Calculated properties

[HSE] La2 Pd1 Rh1 (space group Amm2): DOS near E_F (about ±0.2 eV) = 0.559 states/eV per atom, average Fermi velocity = 5.065 10⁵ m/s
[HSE] B2 Ti2 V1 (space group P4/mbm): DOS near E_F (about ±0.2 eV) = 0.628 states/eV per atom
[GGA-PBEsol] Au2 Hf1 Zr1 (space group Pmmm): DOS near E_F (about ±0.2 eV) = 1.002 states/eV per atom, average Fermi velocity = 4.913 10⁵ m/s, free-carrier plasma energy averaged over all directions = 6.789 eV, orientationally averaged ρλ figure of merit = 6.482 10⁻¹⁶ Ω m²
[r²SCAN] TaW2 (space group Fd-3m), on the lattice of TaV2: DOS near E_F (about ±0.2 eV) = 0.808 states/eV per atom, free-carrier plasma energy averaged over all directions = 4.490 eV, orientationally averaged ρλ figure of merit = 9.399 10⁻¹⁶ Ω m²
[optB88-vdW] V3 W5 (space group Im3̄m): DOS near E_F (about ±0.2 eV) = 0.547 states/eV per atom
[GGA-PBEsol] Au1 Mo1 Zr2 (space group Fm3̄m), +2% (001) biaxial strain: DOS near E_F (about ±0.2 eV) = 0.808 states/eV per atom, average Fermi velocity = 3.946 10⁵ m/s, elastic strain energy = 8.136 meV per atom, average in-plane normal stress (+ tensile, − compressive) = 3.551 GPa
[r2SCAN+SOC] Al3 Sc2 Zn1 (space group Pmm2): DOS near E_F (about ±0.2 eV) = 0.433 states/eV per atom
[r2SCAN+SOC] Ge1 Mo1 Si3 V1 (space group Cm), +1.5% (100) biaxial strain: DOS near E_F (about ±0.2 eV) = 0.347 states/eV per atom, elastic strain energy = 7.560 meV per atom, average in-plane normal stress (+ tensile, − compressive) = 5.869 GPa
[r²SCAN] Al4 Co1 (space group R3̄m): DOS near E_F (about ±0.2 eV) = 0.418 states/eV per atom, DOS spin polarization near E_F = -23.61 %, largest local spin magnetic moment μ_spin = 1.057 μB
[LDA] Au2 La1 Mg1 Zn2 (space group P3̄m1): DOS near E_F (about ±0.2 eV) = 0.571 states/eV per atom
[r²SCAN] Ag1 Al4 Ca1 (space group F4̄3m) (remark: doubtful): DOS near E_F (about ±0.2 eV) = 0.656 states/eV per atom
[LDA+SOC] C4 Mo1 W4 (space group I4/m): DOS near E_F (about ±0.2 eV) = 0.555 states/eV per atom
[HSE] Hf2 N1 Sc1 (space group P6₃/mmc), [112̄0] axis strained uniaxially by -1.2%: DOS near E_F (about ±0.2 eV) = 0.498 states/eV per atom, elastic strain energy = 1.998 meV per atom, uniaxial stress σ (positive in tension) = -3.092 GPa
[HSE] nickel diphosphide (NiP₂) (space group Pnnm): DOS near E_F (about ±0.2 eV) = 0.134 states/eV per atom
[r²SCAN] Ta1 W1 (space group Fd3̄m): DOS near E_F (about ±0.2 eV) = 0.716 states/eV per atom, average Fermi velocity = 6.685 10⁵ m/s, Hill-averaged shear modulus G_H = 78.22 GPa, E_Hill = 213.2 GPa, elastic stiffness constant C11 = 385.3 GPa, elastic stiffness constant C12 = 196.6 GPa
[LDA] alpha′-CoFe: DOS near E_F (about ±0.2 eV) = 0.995 states/eV per atom, average Fermi velocity = 3.052 10⁵ m/s, DOS spin polarization near E_F = -68.80 %, largest local spin magnetic moment μ_spin = 2.532 μB; vs experimental value: ordered moment 2.8 μB (for Fe, ordered alloy, approximate, neutron diffraction and magnetization)